Calculated properties

crystal; space group; method; density of states within about 0.2 eV of the Fermi energy [states/eV per atom]
RhAl7; P4/mmm; AM05; 0.339